Computed values

crystal; symmetry; case; functional; valence band maximum below the vacuum level [eV]
BaCa₂P₂; P-3m1, trigonal; (10-11) surface plane, 14.5-Å-thick slab; GGA-PBEsol; 3.30
radium oxide; P6₃/mmc, hexagonal; (11-20) surface plane, 3.9-Å-thick slab; GGA-PBEsol; 2.26
Cd₂OTe; I-42d, tetragonal; (1 1 0) surface plane, 4.1-Å-thick slab; HSE06; 6.31
plutonium(III) iodide; Cmcm, orthorhombic; ultrathin sheet, 2-layer-thick film; MVS; 6.02